zinc-blende SiGe (F-43m), Mn on Si's site, an ordered alloy, charge 0, spin 3/2, about C3v symmetry, nucleus: Ge with 4 Si at 2.40 to 2.41 Å, 6.05 Å from the atom with the most spin, mean of 6 alike by PBEsol on HSE06 geometries (remark: may be spin-contaminated; sensitive to the k-mesh) => net spin on the atom (in its Voronoi cell) -0.015 electrons
Ca/Zr co-substituted wurtzite AlN with cation-site fractions of 8.33% Ca and 8.33% Zr, (0001) film at +2% biaxial strain, one quasi-random Al40Ca4Zr4N48 cell, uniform polarization reversal through the layered hexagonal structure by r2SCAN (remark: not checked against measurements) => switching barrier 245.0 meV per formula unit, energy of the reversed state relative to the start, with the dopants left in place 11.2 meV per formula unit, spontaneous polarization (half the charge switched along c) 111.3 μC/cm²
IGZO (InGaZnO4) (P2/m), Li_Zn–F_i, Ga and Zn ordered in rows, charge +1, spin 3/2, about C1 symmetry, nucleus: O with 2 Ga at 1.83 to 2.05 Å and 1 Zn at 2.21 Å, with the most spin by HSE06 => principal ¹⁷O hyperfine value (smallest in size) 17.9 MHz, principal ¹⁷O hyperfine value (middle in size) 18.0 MHz, principal ¹⁷O hyperfine value (largest in size) -84.4 MHz, core-polarization part of the isotropic ¹⁷O hyperfine coupling 29.4 MHz
uncovered (100) face of copper, O atom (bonded to C, and to Cu of the surface; accepting an H bond from O) of intact adsorbed acetylacetone (enol), coverage 0.99 per nm² by PBEsol ΔSCF on r2SCAN+rVV10 geometries (remark: its lab check passed, but had no case like this) => core-level O 1s binding energy (from the Fermi level, calibrated to one measured line) 530.90 eV
ScAl (Pm-3m), Ca on Sc's site, rich limits set by the pure elements or spontaneous vacancies, ignoring other compounds by RPBE on r2SCAN geometries (remark: not checked against measurements) => solution energy (Sc-rich, Ca from bulk Ca) 0.85 eV, solution energy (Al-rich, Ca from bulk Ca) -0.01 eV
beta-silicon nitride (P6_3/m), Hf_Si–Hf_Si, charge -1, spin 1/2, about C1 symmetry, nucleus: Si with 4 N at 1.64 to 1.74 Å, 3.1 Å from the atom with the most spin by HSE06 => net spin on the atom (in its Voronoi cell) 0.014 electrons, net s spin on the atom (in its PAW sphere) 0.007 electrons, net p spin on the atom (in its PAW sphere) 0.008 electrons, net d spin on the atom (in its PAW sphere) 0.001 electrons
amorphous Al2O3 with 7.2 F per nm², C atom (bonded to 3 H and C; one of 3 alike) of intact adsorbed GaEt3, coverage 0.90 per nm² by r2SCAN ΔSCF on r2SCAN+rVV10 geometries (remark: not checked against measurements; one small patch, and a learned potential made the glass; the surface is metastable, as it has a lower form; a bond of the surface opens) => core-level C 1s binding-energy shift (relative to C bonded to 3 H and C in gaseous GaEt3) 0.45 eV, initial-state part of the C 1s shift (relative to C bonded to 3 H and C in gaseous GaEt3) 1.19 eV, final-state (screening) part of the C 1s shift (relative to C bonded to 3 H and C in gaseous GaEt3) -0.74 eV
m-hafnium oxide, Mg_Hf–S_O, charge +1, spin 1/2, on the O site with 3 Hf at a mean 2.08 Å, about C1 symmetry, nucleus: Hf with 7 O at 2.02 to 2.25 Å and 1 S at 3.15 Å, 3.15 Å from the atom with the most spin by HSE06 (remark: this charge is never the stable one) => net spin on the atom (in its Voronoi cell) 0.003 electrons, net p spin on the atom (in its PAW sphere) 0.001 electrons, net d spin on the atom (in its PAW sphere) 0.002 electrons
Cp adsorbed on Ir(111) precovered with 3.9 N per nm², 1.03 nm² cell by optB88-vdW//rev-vdW-DF2 (remark: the same calculation in rev-vdW-DF2 missed its lab check on clean surfaces) => formation energy (against CH4(g) and H2(g)) 4.21 eV, change in adsorption energy from the clean surface (positive if weaker) 0.41 eV
ordered Hf0.5Zr0.5O2 (Pc), Ga_Hf–Vac_O, polar orthorhombic phase, Hf and Zr in alternate (001) planes, charge -2, spin 1/2, on the O site with 2 Hf and 1 Zr at a mean 2.11 Å, about C1 symmetry, nucleus: O with 1 Hf at 2.02 Å and 2 Zr at 2.03 to 2.11 Å, 5.68 Å from the atom with the most spin by r2SCAN on HSE06 geometries => quadrupole coupling eQVzz/h of ¹⁷O -0.99 MHz, net spin on the atom (in its Voronoi cell) 0.021 electrons
anatase titanium dioxide, lanthanum interstitial migration, path: the lowest for long-range travel within one plane, charge +3 by HSE06 (remark: a rival form or path lies close; not checked against measurements) => lowest principal value of the saddle's elastic dipole less the ground state's orientation average (positive if it expands the crystal) -16.0 eV, middle principal value of the saddle's elastic dipole less the ground state's orientation average (positive if it expands the crystal) -9.9 eV, highest principal value of the saddle's elastic dipole less the ground state's orientation average (positive if it expands the crystal) 0.2 eV
alpha-quartz silica (P3_221), Mg_Si–Li_i, net spin 2 μB at charge +1 and 1 μB at charge 0 by HISS (remark: the spin is unsure; such values missed their lab check) => relaxation energy (charge +1, from the geometry of charge 0) 1.45 eV, Huang Rhys factor (charge +1, from the geometry of charge 0) 28, effective phonon energy (charge +1, along the +1/0 configuration coordinate) 44 meV, relaxation energy (charge 0, from the geometry of charge +1) 1.59 eV, Huang Rhys factor (charge 0, from the geometry of charge +1) 27, effective phonon energy (charge 0, along the +1/0 configuration coordinate) 52 meV
aqueous Ga–P oxidation reaction between H2O2 and the Ga(OH)2(H2O)–PH2 molecular cluster model of GaP, no further explicit waters, etchant at 1 mol/L, multistep oxidation by B3LYP-D4/C-PCM (remark: this method missed its lab check; B3LYP-D4 and ωB97M-V disagree, so the saddle may be misplaced; the metal has fewer neighbors than in many solids, so may react far more easily than its film; the metal may hold too few waters; ωB97M-V's barriers on metals are below measured ones) => Gibbs energy rise at 25 °C (between the two points that set ωB97M-V's barrier) 65.0 kJ/mol
In-Ga-Zn oxide (amorphous, 1:3:6 metal atomic ratio), metal with a share of the trapped electrons at an O vacancy holding one H (charge -1; with two electrons trapped on metals) by HSE06 ΔSCF on r2SCAN geometries (remark: not checked against measurements; a learned potential made the glass; without the cell's charged background, about 0.2 eV higher per unit of positive charge; most sites may ionize in a larger cell; some sites aren't minima in HSE06; some sites include a lasting rearrangement of the glass; most sites are probably less stable than at charge +1) => core-level In 3d binding-energy shift (relative to its element's mean in the defect-free film, mean over 8 sites where that is In) -0.74 eV, core-level In 3d binding-energy shift (relative to its element's mean in the defect-free film, lowest of 8 sites where that is In) -1.17 eV, core-level In 3d binding-energy shift (relative to its element's mean in the defect-free film, highest of 8 sites where that is In) -0.22 eV
decomposition of HCHO* to CH2* + O* on the (0001) surface of ruthenium precovered with ethylbenzene at 1.3 molecules per square nanometer, 1.59 nm² cell, PhEt: ethylbenzene by RPBE//rev-vdW-DF2 => activation barrier from the adsorbed reactant 0.87 eV, reverse activation barrier from the separately adsorbed products 1.94 eV
vanadium aluminum carbide (V2AlC) (P6_3/mmc), Y_V by PBEsol on r2SCAN geometries (remark: not checked against measurements) => solution energy (against bulk Y and bulk V) 2.35 eV